First-principles data

r2SCAN+rVV10 predicts that SnS2 (#164) (1T, (0001)[-1100] shear, other stresses relaxed) (remark: the indices depend on the axes' setting, which may be turned 180° about c from the usual one) has a distance between the Sn-S neighbours that the load stretches most (at 12.2% shear strain) of 2.579 Å, a distance between the Sn-S neighbours that the load stretches most (at 14% shear strain) of 2.579 Å and a distance between the Sn-S neighbours that the load stretches most (at 17.5% shear strain) of 2.577 Å.